First-principles data

[rev-vdW-DF2//r2SCAN+rVV10] chlorinated (-111) surface of monoclinic HfO2 with terminal and bridging Cl coverages of 2.3 and 6.9 nm⁻², respectively, reaction Cl* + Hf(NMe2)4 → NMe2* + HfCl(NMe2)3 (Hf(NMe2)4 = tetrakis(dimethylamido)hafnium), 1.31 nm² supercell (remark: r2SCAN+rVV10 missed its lab check on barriers; a lower path may exist; includes the strain of a crowded layer): activation barrier (from the adsorbed state) = 1.34 eV, transition-state energy (relative to the separated reactants) = 0.70 eV
[rev-vdW-DF2//r2SCAN+rVV10] TiN(111), with a full layer of NH in the places of the next N, reaction N-H* + Hf(OtBu)4 → N-Hf(OtBu)3* + tBuOH (Hf(OtBu)4 = tetrakis(tert-butoxo)hafnium), 1.47 nm² cell (remark: r2SCAN+rVV10 missed its lab check on barriers; the saddle covers only part of the step): activation barrier (from the adsorbed state) = 0.92 eV, transition-state energy (relative to the separated reactants) = 0.05 eV
[rev-vdW-DF2//r2SCAN+rVV10] a-SiO2 slab with 4.1 surface OH per nm², reaction O-[C3H9Si]* + Cu(dmap)2 → O-Cu(dmap)* + [C3H9Si]dmap (Cu(dmap)2 = bis(1-dimethylamino-2-propoxo)copper) at a full inhibitor layer of (dimethylamino)trimethylsilane (bound by SiMe3(NMe2) + H* → SiC3H9* + C2H7N; 2.8 per nm²), 1.45 nm² supercell (remark: not checked against measurements; an unconfirmed saddle; crowded by its periodic images; one patch of a glass that a learned potential made; the slab has a lower form): activation barrier (from the adsorbed state) = 2.51 eV